Computed values

am-InGaZnO4, In atom (bonded to 5 O; 3.63 Å from the defect) at interstitial H (charge -1; as H on metal; nearest metals Ga at 1.6 Å, In at 2.5 Å, In at 2.8 Å, In at 3.1 Å and Ga at 3.2 Å)
functional: LAK on r2SCAN geometries
remark: such values missed their lab check, which had only other elements; a learned potential made the glass; usually not the lowest form at this charge
indium-115 quadrupolar coupling C_Q: -98 MHz